First-principles data

| Compound | Space group | System | Functional | Result |
|---|---|---|---|---|
| UPS | P4/nmm | neutral vacancy on the U sublattice, 24-atom simulation cell | HISS | net spin moment of the cell 14.32 μB; largest spin moment on one atom 1.854 μB |
| GaIn₂P₂Sb (100) | I4̄m2 | film 4.2 angstroms in thickness | HISS | ionization potential 5.10 eV |
| BaHOCl | Pnma | (010) surface, 7.1 Å film | r²SCAN | electron affinity 0.72 eV |
| Ru₂ZrSc (110) | Fm3̄m | film 6.8 angstroms in thickness | r²SCAN | surface energy 2.39 J/m² |
| Nb₂Se (100) | C2/m | film 6.9 angstroms in thickness | r²SCAN | surface energy 1.00 J/m² |
| AlZnNiSc | Imm2 | - | GGA-PBEsol | bulk modulus 120 GPa |
| CuBC₄N₄ | P4̄3m | substitutional As impurity at the B site, 1 out of 4 | GGA-PBEsol | substitution energy 4.14 eV |
| W₃V₃N₄ (110) | P4mm | film 8.2 angstroms in thickness | r2SCAN+SOC | density of states within about 0.2 eV of the Fermi level 0.640 states/eV per atom |